Calculated properties

Task: estimate the optB88-vdW//r2SCAN+rVV10 result for the reaction HfCp(NMe2)3 → Hf(C5H5)(NMe2)2* + NMe2* (HfCp(NMe2)3 = (cyclopentadienyl)tris(dimethylamido)hafnium) at a full inhibitor layer of trimethoxy(propyl)silane (bound by Si(nPr)(OMe)3 → SiC6H15O3* + ½ H2; 1.9 per nm²) on bare (0001) face of ruthenium (1.57 nm² cell) (remark: not checked against measurements; a product has no bond to the surface, and might desorb; the inhibitors move aside, over an unknown barrier).
Answer: reaction energy (from the separated reactants to the adsorbed products) 1.18 eV

Q: What does r2SCAN+rVV10//rev-vdW-DF2 give for the reaction CH4* → CH3* + H* on Mo(110) precovered with 5.3 CH3 per nm² (1.12 nm² cell) (remark: not checked against measurements)?
A: The reaction energy (each species adsorbed separately) is -0.05 eV.